Simulation summary

At the DD-r2SCAN + one-dimensional multiphonon theory with HSE06 coupling level, a N dopant on an O site neighboring a vacancy on the O sublattice in β-gallium sesquioxide (space group C2/m) (O sites with 4 Ga ligands, mean bond length 2.01 Å, and 3 Ga ligands, mean bond length 1.87 Å, net spin moment 1 μB when the charge is +2 and 0 μB when it is +1, metastable geometry at charge +1) (remark: other routes probably dominate; such values missed their lab check badly, and real capture can be far faster) shows a direct multiphonon electron capture cross-section at 300 K, charge state +2 of 3.1e-18 cm².
At the HSE06 + one-dimensional multiphonon theory level, Pt on Si's site next to interstitial O in diamond cubic Si (space group Fd-3m) (net spin 1 μB at charge +1 and 0 μB at charge 0) (remark: such values missed their lab check badly, and real capture can be far faster) shows a σp(T = 300 K) for direct multiphonon capture of a hole at a defect of charge 0 of 3.4e-14 cm², a σp(T = 150 K) for direct multiphonon capture of a hole at a defect of charge 0 of 6.1e-14 cm², a σp(T = 450 K) for direct multiphonon capture of a hole at a defect of charge 0 of 2.3e-14 cm², a hole trapping coefficient at 300 K via direct multiphonon emission, trap charge state 0 prior to capture of 5.2e-07 cm³/s and an activation energy of the hole capture cross section near 300 K for charge state 0 of -0.02 eV.
According to HSE06 + one-dimensional multiphonon theory, a Cd dopant on an In site in bixbyite diindium trioxide (space group Ia-3) (In site with O coordination number 6 and average bond distance 2.19 Å, supercell moment 1 μB for charge 0, 0 μB for charge -1) (remark: the host also self-traps holes; from an extrapolated curve; near or past the s-wave limit, so it only shows fast capture; such values missed their lab check badly, and real capture can be far faster) has a σp(T = 300 K) for direct multiphonon capture of a hole at a defect of charge -1 of 3.8e-14 cm², a σp(T = 150 K) for direct multiphonon capture of a hole at a defect of charge -1 of 5.9e-14 cm², a σp(T = 450 K) for direct multiphonon capture of a hole at a defect of charge -1 of 3.3e-14 cm², a hole trapping coefficient at 300 K via direct multiphonon emission, trap charge state -1 prior to capture of 2e-07 cm³/s and an activation energy of the hole capture cross section near 300 K for charge state -1 of -0.01 eV.
At the HSE06 + one-dimensional multiphonon theory level, a vacancy on the N sublattice in h-boron nitride (space group P63/mmc) (net spin moment: 1 μB for charge 0, 0 μB for charge -1) (remark: such values missed their lab check badly, and real capture can be far faster) shows a direct multiphonon electron capture cross-section at 300 K, charge state 0 of 9.5e-17 cm², a direct multiphonon electron capture cross-section at 150 K, charge state 0 of 1e-16 cm², a direct multiphonon electron capture cross-section at 450 K, charge state 0 of 1e-16 cm², an electron capture coefficient Cn at 300 K by direct multiphonon capture, initial charge state 0 of 1e-09 cm³/s and an Eσ for electron capture near 300 K, initial charge state q = 0 of 0.00 eV.